Calculations on orthorhombic CaAg10Al2 in #69 with GGA-PBEsol yield an intrinsic (phonon-limited) resistivity along the easy transport direction at 300 K of 9.13 μΩ·cm, a ρ_max/ρ_min over crystal directions of 1.12, a phonon-limited electrical resistivity at 77 K from the Ziman formula of 1.85 μΩ·cm, a phonon-limited temperature coefficient of resistivity α (300 K) of 0.352 % per K, a Drude transport lifetime τtr at T = 300 K of 17.3 fs and a plasma frequency (PBEsol) of 5.44 eV.

Calculations on orthorhombic Ti6ON2 in #58 with GGA-PBEsol yield an intrinsic (phonon-limited) resistivity along the easy transport direction at 300 K of 17.70 μΩ·cm, a ρ_max/ρ_min over crystal directions of 2.56, a phonon-limited electrical resistivity at 77 K from the Ziman formula of 1.95 μΩ·cm, a phonon-limited temperature coefficient of resistivity α (300 K) of 0.451 % per K, a Drude transport lifetime τtr at T = 300 K of 18.3 fs and a plasma frequency (PBEsol) of 3.04 eV.

Calculations on rhombohedral Cs2AgCd in #160 with GGA-PBEsol yield an intrinsic (phonon-limited) resistivity along the easy transport direction at 300 K of 22.38 μΩ·cm, a ρ_max/ρ_min over crystal directions of 1.99, a phonon-limited electrical resistivity at 77 K from the Ziman formula of 6.36 μΩ·cm, a phonon-limited temperature coefficient of resistivity α (300 K) of 0.337 % per K, a Drude transport lifetime τtr at T = 300 K of 17.1 fs and a plasma frequency (PBEsol) of 3.26 eV.

With GGA-PBEsol, we obtain for hexagonal WRu3 in #194 an intrinsic (phonon-limited) resistivity along the easy transport direction at 300 K of 15.08 μΩ·cm, a ρ_max/ρ_min over crystal directions of 2.07, a phonon-limited electrical resistivity at 77 K from the Ziman formula of 3.14 μΩ·cm, a phonon-limited temperature coefficient of resistivity α (300 K) of 0.368 % per K, a Drude transport lifetime τtr at T = 300 K of 6.4 fs and a plasma frequency (PBEsol) of 5.75 eV.

Calculations on TiMnFe4 in P3m1 with GGA-PBEsol yield an intrinsic (phonon-limited) resistivity along the easy transport direction at 300 K of 19.50 μΩ·cm, an average transport spin polarization P (phonon scattering only) of -57 %, an absolute value of the average spin polarisation of the phonon-limited current of 57 % and a maximum spin polarization of the phonon-limited current over all directions of 58 %.

With GGA-PBEsol, we obtain for tetragonal W3Si4 in #139 an intrinsic (phonon-limited) resistivity along the easy transport direction at 300 K of 16.56 μΩ·cm, a ρ_max/ρ_min over crystal directions of 1.17, a phonon-limited electrical resistivity at 77 K from the Ziman formula of 2.06 μΩ·cm, a phonon-limited temperature coefficient of resistivity α (300 K) of 0.397 % per K, a Drude transport lifetime τtr at T = 300 K of 34.9 fs and a plasma frequency (PBEsol) of 2.76 eV.

With r²SCAN, we obtain for rhombohedral Zr2C (dizirconium carbide) in #166 an intrinsic (phonon-limited) resistivity along the easy transport direction at 300 K of 20.88 μΩ·cm.

With r²SCAN, we obtain for orthorhombic Na3Ba2Cu2 in #65 an intrinsic (phonon-limited) resistivity along the easy transport direction at 300 K of 39.33 μΩ·cm.